{"formula": "NaZr2TiF11", "sg": "C2/m", "case": "neutral O interstitial, 30-atom cell", "xc": "r²SCAN", "net spin magnetic moment per cell [μB]": 2, "maximum spin magnetic moment on a single atom [μB]": 0.791}
{"formula": "Ge2N2O", "sg": "Cm", "case": "Na substituting for Ge, 1 in 12", "xc": "LDA", "net spin magnetic moment per cell [μB]": 3, "maximum spin magnetic moment on a single atom [μB]": 0.281}
{"formula": "cubic InN", "case": "In-site Ni, 1 out of 16", "xc": "PBEsol+SOC", "net spin magnetic moment per cell [μB]": 2.919, "maximum spin magnetic moment on a single atom [μB]": 1.566, "largest orbital moment magnitude on any atom [μB]": 0.124}
{"formula": "ordered Ba0.5Sr0.5Te", "sg": "R3m", "case": "Te-site Sb (site 2 of 2), 1 out of 14", "xc": "r²SCAN", "net spin magnetic moment per cell [μB]": 1}
{"formula": "TeSO4", "sg": "Cc", "case": "O-site F (site 2 of 4), 1 out of 16", "xc": "GGA-PBEsol", "net spin magnetic moment per cell [μB]": 1, "maximum spin magnetic moment on a single atom [μB]": 0.180}
{"formula": "wolframite TaInO4", "case": "In-site Pt, doped with 25% platinum", "xc": "BEEF-vdW", "net spin magnetic moment per cell [μB]": 1, "maximum spin magnetic moment on a single atom [μB]": 0.590}
{"formula": "Mg3N2", "sg": "P63/mmc", "case": "N-site C (5-fold site), 1 out of 28", "xc": "RS-DDH", "net spin magnetic moment per cell [μB]": 1, "maximum spin magnetic moment on a single atom [μB]": 0.352}
{"formula": "trigonal Se", "sg": "P3121", "case": "Mn substituting for Se, 3.7% Mn", "xc": "r2SCAN+rVV10", "remark": "doubtful: the moment doesn't fit the electron count, so bands are partly filled on this k-mesh", "net spin magnetic moment per cell [μB]": 3.22, "maximum spin magnetic moment on a single atom [μB]": 3.617}
{"formula": "TiBaO3", "sg": "Amm2", "case": "Ti-site In, 1 out of 8", "xc": "GGA-PBEsol", "remark": "doubtful", "net spin magnetic moment per cell [μB]": 0.492, "maximum spin magnetic moment on a single atom [μB]": 0.032}
{"formula": "rhombohedral LaAlO3", "sg": "R-3c", "case": "Ni substituting for Al, 12.5% Ni", "xc": "LDA", "net spin magnetic moment per cell [μB]": 1, "maximum spin magnetic moment on a single atom [μB]": 0.737}
{"formula": "CrRbCl3", "sg": "C2/c", "case": "neutral H at an interstitial site, 40 atoms per supercell", "xc": "r²SCAN", "remark": "not the ground state", "net spin magnetic moment per cell [μB]": 31, "maximum spin magnetic moment on a single atom [μB]": 3.578}
{"formula": "Sr3WO6", "sg": "R-3", "case": "Ta substituting for W (site 1 of 2), 1 in 4", "xc": "r²SCAN", "net spin magnetic moment per cell [μB]": 1, "maximum spin magnetic moment on a single atom [μB]": 0.097}
{"formula": "beta-Mo3Gd2O12", "sg": "P-421m", "case": "O-site S (site 3 of 4), 1 out of 24", "xc": "r²SCAN", "net spin magnetic moment per cell [μB]": 28, "maximum spin magnetic moment on a single atom [μB]": 6.750}
{"formula": "Zn5Mg2O7", "sg": "R-3m", "case": "Zn-site Al (site 2 of 3), doped with 20% aluminum", "xc": "TASK", "remark": "doubtful", "net spin magnetic moment per cell [μB]": 0.101, "maximum spin magnetic moment on a single atom [μB]": 0.033}
{"formula": "W2InCuO8", "sg": "P2", "case": "neutral W interstitial, 24 atoms per supercell", "xc": "GGA-PBEsol", "remark": "doubtful: the moment doesn't fit the electron count, so bands are partly filled on this k-mesh", "net spin magnetic moment per cell [μB]": 1.332, "maximum spin magnetic moment on a single atom [μB]": 0.395}
{"formula": "pyrochlore Ta2Ca2O7", "case": "O-site Ge (next to 4 Ca), 1 out of 28", "xc": "r²SCAN", "net spin magnetic moment per cell [μB]": 2, "maximum spin magnetic moment on a single atom [μB]": 0.817}